Computed values

V_Sr× in SrAl₂Te₄ (space group I422) (28-atom host supercell, chemical potentials taken from the elemental phases) was studied in HSE06 (remark: doubtful: it includes the strain energy of another functional's geometry), where its defect formation enthalpy ΔH_f equals 6.2 eV.
Within optPBE-vdW, Te_In× in Ni₂InTe (space group Pbcm) (32-atom host supercell, chemical potentials taken from the elemental phases) (remark: doubtful: it includes the strain energy of another functional's geometry) is found to have a defect formation enthalpy ΔH_f of -0.1 eV.
A neutral P vacancy in Y3PO3 (space group P-1) (28-atom cell, from the pure elements) was studied in r2SCAN, where its defect formation enthalpy ΔH_f equals 4.4 eV.
Within PBEsol, V_In× (site 2 of 2) in CdIn₂Se₄ (space group I4̄2m) (28-atom host supercell, chemical potentials taken from the elemental phases) is found to have a defect formation enthalpy ΔH_f of 3.6 eV.
Within r2SCAN, Te_Co× in Sc₅Co₂Te (space group Fmmm) (32-atom host supercell, chemical potentials taken from the elemental phases) is found to have a defect formation enthalpy ΔH_f of -1.5 eV.
A neutral Pt vacancy in Zr2PtGe2 (space group P4/mbm) (30-atom cell, from the pure elements) was studied in PET-OMAD-S (machine-learned potential), where its defect formation enthalpy ΔH_f equals 2.2 eV.
V_S× (2-fold site) in Tl₂Sn₂S₃ (space group C2/c) (28-atom host supercell, chemical potentials taken from the elemental phases) was studied in LDA (remark: doubtful: it includes the strain energy of another functional's geometry), where its defect formation enthalpy ΔH_f equals 2.3 eV.
V_Rb× (7-fold site) in Rb₃RhF₆ (space group P1̄) (30-atom host supercell, chemical potentials taken from the elemental phases) was studied in SevenNet-l3i5+D3(BJ) (machine-learned potential), where its defect formation enthalpy ΔH_f equals 3.4 eV.
Within rev-vdW-DF2, Hᵢ× in ZnAl₄O₇ (space group C2/c) (48-atom host supercell, chemical potentials taken from the elemental phases) (remark: doubtful: it includes the strain energy of another functional's geometry) is found to have a defect formation enthalpy ΔH_f of 2.6 eV.
Within r2SCAN, V_Cr× (next to 8 Al and 6 Cr) in CrAl (space group Pnma) (32-atom cell, Al-rich growth conditions) (remark: doubtful: it includes the strain energy of another functional's geometry) is found to have a defect formation enthalpy ΔH_f of -2.9 eV.
V_P× (site 2 of 5) in ordered AlP₀.₈₇₅As₀.₁₂₅ (space group Amm2) (32-atom host supercell, chemical potentials taken from the elemental phases) was studied in MACE-MPA-0+D3(BJ) (machine-learned potential), where its defect formation enthalpy ΔH_f equals 3.5 eV.
Within BEEF-vdW, Ir_Al× in Y₃IrAl₃SnGe (space group P3) (27-atom host supercell, chemical potentials taken from the elemental phases) (remark: doubtful: it includes the strain energy of another functional's geometry) is found to have a defect formation enthalpy ΔH_f of 0.2 eV.
V_N× (site 3 of 8) in ordered In₀.₁₂₅Al₀.₈₇₅N (space group Pm) (32-atom host supercell, chemical potentials taken from the elemental phases) was studied in r2SCAN+D3(BJ), where its defect formation enthalpy ΔH_f equals 4.7 eV.
Within SevenNet-l3i5 (machine-learned potential), a neutral H interstitial in SrRuIrO6 (space group P312) (27-atom cell, from the pure elements) is found to have a defect formation enthalpy ΔH_f of -0.8 eV.
Within PBEsol, B_Ni× in Mg₂Ni₃B (space group R3̄m) (24-atom host supercell, chemical potentials taken from the elemental phases) is found to have a defect formation enthalpy ΔH_f of 1.0 eV.
V_Zr× (site 4 of 4) in Zr₄NbCN₄ (space group R3m) (30-atom host supercell, chemical potentials taken from the elemental phases) was studied in PET-MAD-S 1.6 (machine-learned potential), where its defect formation enthalpy ΔH_f equals 5.2 eV.